Computed values

PBEsol gives SrNi4Ga (space group P-6m2, No. 187) a formation energy from the elements of -0.2 eV/atom.
r²SCAN+rVV10 predicts that PtIn6Ga2O8 (space group Fm-3m, No. 225) has a formation energy from the elements of -1.7 eV/atom.
r2SCAN gives marcasite-type RuAs2 (space group Pnnm, No. 58) a formation energy from the elements of -0.5 eV/atom.
r²SCAN+rVV10 predicts that RbCa4P3 (space group R-3m, No. 166) has a formation energy from the elements of -1.1 eV/atom.
HSE06 predicts that Cs3AgO (space group P63/mmc, No. 194) has a formation energy from the elements of -0.6 eV/atom.
r²SCAN+rVV10 gives NbSiAs (space group P4/nmm, No. 129) a formation energy from the elements of -0.7 eV/atom.
HSE06+D3 gives claudetite (As2O3) (space group P21/c, No. 14) a formation energy from the elements of -1.2 eV/atom. Experimentally, it has a formation enthalpy of -654.8 kJ/mol, or -1.357 eV/atom (monoclinic (claudetite), 298 K).
r2SCAN predicts that Li7Si2 (space group Fm-3m, No. 225) has a formation energy from the elements of 0.2 eV/atom.
r2SCAN predicts that Mg2CuAsS (space group P3m1, No. 156) has a formation energy from the elements of -0.9 eV/atom.
r2SCAN gives Ba3ZrO5 (space group C2/c, No. 15) a formation energy from the elements of -3.2 eV/atom.
r2SCAN predicts that BC2N (space group R3m, No. 160) has a formation energy from the elements of -0.4 eV/atom.
r²SCAN+rVV10 gives NaSrBi (space group P63/mmc, No. 194) a formation energy from the elements of -0.8 eV/atom.
r²SCAN+rVV10 predicts that AgBrCl4 (space group I4/mcm, No. 140) has a formation energy from the elements of -0.3 eV/atom.
r2SCAN gives ThAu2Pb (space group Fm-3m, No. 225) a formation energy from the elements of -0.6 eV/atom.
r2SCAN predicts that TaSeS (space group R3m, No. 160) has a formation energy from the elements of -1.0 eV/atom.
r2SCAN predicts that LiHF2 (space group I-4m2, No. 119) has a formation energy from the elements of -2.4 eV/atom. When LiHF2 (R-3m) is measured, the formation enthalpy is -225.22 kcal/mol (298 K).
r²SCAN+rVV10 predicts that LiCuTe2 (space group Pmm2) has a formation energy from the elements of -0.3 eV/atom.
r2SCAN predicts that HfPtSi (space group Pnma, No. 62) has a formation energy from the elements of -1.2 eV/atom.
r²SCAN+rVV10 predicts that Ge2OF2 (space group P-1, No. 2) has a formation energy from the elements of -1.8 eV/atom.
r2SCAN gives Ra3Ga3NbSi2O14 (space group P321) a formation energy from the elements of -2.8 eV/atom.
r2SCAN gives MgAuIn (space group Pnma, No. 62) a formation energy from the elements of -0.4 eV/atom.
r²SCAN+rVV10 gives LiAgBr2 (space group P4/mmm, No. 123) a formation energy from the elements of -1.1 eV/atom.
r²SCAN+rVV10 predicts that Nb3AsI6 (space group P-6, No. 174) has a formation energy from the elements of -0.7 eV/atom.
HSE06+D3 predicts that ZrCl3 (space group P63/mcm, No. 193) has a formation energy from the elements of -2.0 eV/atom. As measured, ZrCl3 (phase not stated) has a formation enthalpy of -179 kcal/mol (single crystal, 298.15 K).
r²SCAN+rVV10 predicts that Tl3POS3 (space group R3m, No. 160) has a formation energy from the elements of -0.7 eV/atom.
r2SCAN gives ZrRuSb (space group F-43m, No. 216) a formation energy from the elements of -0.7 eV/atom.
r2SCAN gives Sr2NbMoO6 (space group Fm-3m, No. 225) a formation energy from the elements of -2.9 eV/atom.
r2SCAN gives MgRu2P2 (space group I4/mmm, No. 139) a formation energy from the elements of -0.7 eV/atom.
r2SCAN predicts that Ti2VFe4Al (space group P4/mmm, No. 123) has a formation energy from the elements of -0.2 eV/atom.
PBE predicts that BaPt2 (space group Fd-3m, No. 227) has a formation energy from the elements of -0.8 eV/atom.
r²SCAN+rVV10 predicts that Rb2KBi (space group P63/mmc) has a formation energy from the elements of -0.5 eV/atom.
r²SCAN+rVV10 gives GaSnO(BO3) (space group Pnma) a formation energy from the elements of -2.1 eV/atom.